Calculated properties

Task: estimate the ωB97X-D3(BJ) result for the transition state of the gas-phase protolysis Mo(N(CH3)2)4 + (CH3)3CNH2 → Mo((CH3)3CNH)(N(CH3)2)3 + HN(CH3)2 (singlet path).
Answer: interatomic distance R(Mo-N) of the cleaving bond 2.19 angstrom, Mayer bond order for the Mo-N bond being cleaved 0.53, interatomic distance R(H-N) of the cleaving bond 1.45 angstrom, Mayer bond order for the H-N bond being cleaved 0.33, incipient Mo–N bond distance 2.33 angstrom and Mo–N Mayer bond order (forming bond) 0.48